Calculated properties

formula, space group, case, method, average nearest-neighbor distance ⟨d_NN⟩ [Å], vertical distance between the film's topmost and bottommost nuclei [Å], min. internuclear distance [Å]
(10-10) Sc₃RhGa₃Si₂ surface, "P-62m, no. 189", thickness t = 11.3 Å, r2SCAN meta-GGA, 2.586, 10.07, 2.507
(100) BaNi₃P₂ surface, "C2/m, no. 12", thickness t = 6.6 Å, r2SCAN meta-GGA, 2.377, 4.504, 2.184
(11-20) GaBN₂ surface, "P3m1, no. 156", thickness t = 8.6 Å, HSE06 hybrid DFT, 1.600, 7.501, 1.435
(11-20) YScCSe surface, "P6₃mc, no. 186", thickness t = 5.4 Å, r2SCAN meta-GGA, 2.347, 4.592, 2.137